Simulation summary

According to RPBE-D3//r²SCAN+rVV10, Pt(MeCp)Me3 adsorbed on hydroxylated monoclinic HfO2(-111), with 2.3 terminal OH and 2.3 bridging OH per nm² (coverage 0.76 per nm², intact) (remark: not checked against measurements) has an adsorbate binding energy E_b (more negative = stronger binding) of -0.90 eV.
At the rev-vdW-DF2 level, TaCp(CO)3 adsorbed on Al-terminated Al3Ta(110) shows a smallest bond length between Ta of the adsorbate and Al of the surface of 2.75 Å, a minimum Ta(ads)-Ta(surf) bond distance of 3.43 Å, a smallest bond length between C of the adsorbate and Al of the surface of 2.20 Å, a smallest bond length between C of the adsorbate and Ta of the surface of 2.11 Å, a smallest bond length between O of the adsorbate and Al of the surface of 1.91 Å and a longest Ta-C bond length in the adsorbate of 2.46 Å.
According to PBE0-D3(BJ), the gas-phase reaction Ru(EtCp)Me(CO)2 → Ru(EtCp)Me(CO) + CO (remark: this method missed its lab check) has a bond-breaking enthalpy at 298 K of 220.4 kJ/mol and an entropy of reaction, ΔS_rxn (T = 298 K, P = 1 bar) of 166 J/(mol K).
According to ωB97M-V//ωB97X-D3(BJ), the reactant complex of the gas-phase ligand exchange MoF6 + Al(C2H5)3 → Mo(C2H5)F5 + Al(C2H5)2F (singlet) (remark: not checked against measurements) has a H_rel (298 K, separated reactants as zero) of -22.2 kJ/mol.